* nitrided SiO2/Si(001), Si atom (bonded to 4 O at 1.61 to 1.63 Å; bonded to the added O; 5.7 Å into the amorphous SiO2 from the other interface) at a Si dangling bond (backed by three O) with added OH (charge 0; 5.4 Å into the amorphous SiO2 from the interface) in a stack: PBEsol ΔSCF on HSE06 geometries (remark: atoms' shifts narrowly missed their lab check; one small model of the interface; the frozen core made Si's shifts 12% too large in test molecules; includes this model's interface dipole) core-level Si 2p binding-energy shift (relative to the mean line inside the Si without the defect) 3.60 eV, initial-state part of the Si 2p shift (relative to the mean line inside the Si without the defect) 1.28 eV, final-state (screening) part of the Si 2p shift (relative to the mean line inside the Si without the defect) 2.32 eV
* Al2O3/Si(001) interface, Si atom (bonded to 1 H at 1.54 Å, 1 O at 1.70 Å and 2 Si at 2.31 to 2.35 Å; bonded to the added H; 0.7 Å into the Si from the interface) at interstitial H (charge -1; 0.9 Å into the Si from the interface) in a stack: r2SCAN ΔSCF on HSE06 geometries (remark: atoms' shifts narrowly missed their lab check; one small model of the interface; the frozen core made Si's shifts 12% too large in test molecules) core-level Si 2p binding-energy shift (relative to the mean line inside the Si without the defect) 0.89 eV
* Si3N4 on the polar faces of Al0.25Ga0.75N, Si atom (bonded to 4 N at 1.68 to 1.89 Å; 3.3 Å from the defect's centre; 5.0 Å into the amorphous Si3N4 from the interface at the N face (000-1) of Al0.25Ga0.75N) at an N vacancy (charge +3; 3.7 Å into the amorphous Si3N4 from the interface at the N face (000-1) of Al0.25Ga0.75N) in a stack: PBEsol ΔSCF on HSE06 geometries (remark: atoms' shifts narrowly missed their lab check; one small model of the interface; includes a wider rearrangement of the stack; atoms move off their sites; a bond of the stack has broken; the frozen core made Si's shifts 12% too large in test molecules) core-level Si 2p binding-energy shift (relative to the same atom without the defect) 1.23 eV, initial-state part of the Si 2p shift (relative to the same atom without the defect) 1.23 eV, final-state (screening) part of the Si 2p shift (relative to the same atom without the defect) 0.00 eV
* SiO2 on 4H-SiC(1-100), Si atom (bonded to 3 C at 1.87 to 1.93 Å and 1 Si at 2.51 Å; 1.9 Å from the defect's centre; 5.4 Å into the 4H-SiC from the interface) at a C vacancy (charge -2; 5.6 Å into the 4H-SiC from the interface) in a stack: PBEsol ΔSCF on HSE06 geometries (remark: atoms' shifts narrowly missed their lab check; one small model of the interface; the frozen core made Si's shifts 12% too large in test molecules) core-level Si 2p binding-energy shift (relative to the mean line inside the 4H-SiC without the defect) -1.71 eV, initial-state part of the Si 2p shift (relative to the mean line inside the 4H-SiC without the defect) -1.39 eV, final-state (screening) part of the Si 2p shift (relative to the mean line inside the 4H-SiC without the defect) -0.32 eV
* SiO2 on Si0.5Ge0.5(001) pseudomorphic to Si, Si atom (bonded to 1 H at 1.57 Å, 2 Si at 2.33 to 2.34 Å and 1 Ge at 2.36 Å; bonded to the added H; 8.8 Å into the Si0.5Ge0.5 from the other interface) at interstitial H (charge +1; 8.3 Å into the Si0.5Ge0.5 from the interface) in a stack: HSE06 ΔSCF (remark: atoms' shifts narrowly missed their lab check; one small model of the interface; the alloy is an ordered stand-in; the frozen core made Si's shifts 12% too large in test molecules) core-level Si 2p binding-energy shift (relative to the same atom without the defect) 0.87 eV
* HfO2/SiO2/Si0.5Ge0.5(001) (channel strained to Si), Si atom (bonded to 3 O at 1.62 to 1.67 Å and 1 Si at 2.50 Å; 1.4 Å from the defect's centre; 2.4 Å into the amorphous SiO2 from the Si0.5Ge0.5/SiO2 interface at the channel's upper face) at an O vacancy (charge 0; 2.3 Å into the amorphous SiO2 from the Si0.5Ge0.5/SiO2 interface at the channel's upper face) in a stack: PBEsol ΔSCF on HSE06 geometries (remark: atoms' shifts narrowly missed their lab check; one small model of the interface; the alloy is an ordered stand-in; the frozen core made Si's shifts 12% too large in test molecules) core-level Si 2p binding-energy shift (relative to the same atom without the defect) -0.71 eV, initial-state part of the Si 2p shift (relative to the same atom without the defect) -0.09 eV, final-state (screening) part of the Si 2p shift (relative to the same atom without the defect) -0.62 eV
* Si(001)/SiO2/Hf0.5Zr0.5O2 stack, Si atom (bonded to 1 O at 1.68 Å and 3 Si at 2.39 to 2.49 Å; 1.3 Å from the defect's centre; 0.3 Å into the Si from the Si/SiO2 interface at the channel's upper face) at an O vacancy (charge 0; 0.1 Å into the amorphous SiO2 from the Si/SiO2 interface at the channel's upper face) in a stack: PBEsol ΔSCF on HSE06 geometries (remark: atoms' shifts narrowly missed their lab check; one small model of the interface; the frozen core made Si's shifts 12% too large in test molecules) core-level Si 2p binding-energy shift (relative to the mean line inside the Si without the defect) 1.22 eV, initial-state part of the Si 2p shift (relative to the mean line inside the Si without the defect) 1.00 eV, final-state (screening) part of the Si 2p shift (relative to the mean line inside the Si without the defect) 0.22 eV
* ZrO2/SiO2 on Si(001), Si atom (bonded to 2 O at 1.63 to 1.64 Å and 2 Si at 2.32 to 2.37 Å; 4.4 Å from the defect's centre; 0.5 Å into the Si from the Si/SiO2 interface at the channel's upper face) at interstitial H (charge +1; 1.0 Å into the amorphous SiO2 from the Si/SiO2 interface at the channel's upper face) in a stack: HSE06 ΔSCF (remark: atoms' shifts narrowly missed their lab check; one small model of the interface; the frozen core made Si's shifts 12% too large in test molecules) core-level Si 2p binding-energy shift (relative to the same atom without the defect) 0.28 eV